Simulation summary

Within DD-r2SCAN, interstitial H next to interstitial O in monoclinic HfO2 [P21/c] (net spin 1 μB at charge +2 and 0 μB at charge +1, in a metastable form at charge +1) (remark: the pair isn't bound at some charges; one vibration describes it poorly; one charge is only metastable; from an extrapolated curve; such barriers missed their lab check, and real ones can be far lower) is found to have a Marcus capture barrier (electron capture at charge +2) of 2.20 eV.

A pair made of substitutional gold and manganese in an interstitial position (Au_Si–Mnᵢ) in diamond cubic Si [Fd3̄m] (spin-polarized, total moment 3 μB at charge state +1 and 4 μB at charge state 0) was studied in HISS (remark: may be a broken-symmetry spin state; such barriers missed their lab check, and real ones can be far lower), where its Marcus capture barrier (electron capture at charge +1) equals 1.14 eV and its Marcus capture barrier (hole capture at charge 0) equals 0.56 eV.